Computed values

[r²SCAN] a-InGaO (In:Ga = 1:2), O atom (bonded to 2 In and 2 Ga; 2.82 Å from the defect) at interstitial H (charge +1; as a hydroxyl; nearest metals Ga at 2.4 Å, In at 2.6 Å, Ga at 3.1 Å, Ga at 3.2 Å and In at 3.2 Å) (remark: not checked against measurements; a learned potential made the glass; includes a lasting rearrangement of the glass; without the cell's charged background, about 0.2 eV higher per unit of positive charge; with the core hole its sign may differ): initial-state O 1s binding energy relative to the average for oxygen in the defect-free film = -0.22 eV, initial-state O 1s core-level binding energy shift relative to the same atom in the defect-free structure = 0.13 eV
[r²SCAN] amorphous multicomponent oxide with In, Ga and Zn cations in a mole ratio of 3:2:1, O atom (bonded to 3 In and 1 Ga; to 4 In without the defect; 1.91 Å from the defect) at an O vacancy (charge +2; the missing O was bonded to 1 In and 2 Ga; nearest metals In at 2.3 Å, Ga at 2.3 Å, Ga at 2.4 Å, In at 2.9 Å and In at 3.4 Å) (remark: not checked against measurements; a learned potential made the glass; includes a lasting rearrangement of the glass; without the cell's charged background, about 0.2 eV higher per unit of positive charge; with the core hole its sign may differ): initial-state O 1s binding energy relative to the average for oxygen in the defect-free film = 0.57 eV, initial-state O 1s core-level binding energy shift relative to the same atom in the defect-free structure = 0.67 eV